{"compound": "reaction (CH3)2NNH2* → N(CH3)2* + NH2* on Ru(0001) precovered with 1.9 (MeCp) per nm²", "system": "slab cell with a surface area of 1.59 nm²", "method": "RPBE//rev-vdW-DF2", "remark": "any barrier to entering the layer is left out", "saddle-point energy with respect to the gaseous reactant [eV]": 0.53}
{"compound": "the reaction (CH3)2NNH2* → N(CH3)2* + NH2* on Mo(110) precovered with 2.3 acac per nm²", "system": "1.75 nm² cell, acac: acetylacetonate", "method": "RPBE//rev-vdW-DF2", "remark": "the layer has a lower arrangement that the search missed; any barrier to entering the layer is left out", "saddle-point energy with respect to the gaseous reactant [eV]": 1.08}
{"compound": "dissociation of adsorbed N2H4 into 2 adsorbed NH2 on Ir(111) at an acac precoverage of 1.9 nm⁻²", "system": "1.61 nm² cell, acac: acetylacetonate", "method": "RPBE//rev-vdW-DF2", "remark": "any barrier to entering the layer is left out", "saddle-point energy with respect to the gaseous reactant [eV]": -0.44}